First-principles data

According to r2SCAN meta-GGA, the Σ13 (431)[-111] symmetric tilt grain boundary in bcc Mo (pulled along its normal at 0 K with the lateral lattice held, 40-site bicrystal 2.7 Å across at its narrowest with boundaries 13 Å apart, 450 eV cutoff) has a mean in-plane stress at the peak normal stress, tension positive of 17.5 GPa and a shear stress on the boundary plane at the peak normal stress of 0.0 GPa.
At the r2SCAN meta-GGA level, the Σ3 (55-1)/(117)[1-10] asymmetric tilt grain boundary in fcc Cu (bicrystal model of 53 sites under tension normal to the boundary plane, in-plane strain held at zero, 0 K, min. width 2.5 Å, boundary-to-boundary distance 13 Å, 450 eV basis cutoff) (remark: a rearranged structure's, as its atoms slid first) shows a mean in-plane stress at the peak normal stress, tension positive of 11.8 GPa and a shear stress on the boundary plane at the peak normal stress of 0.8 GPa.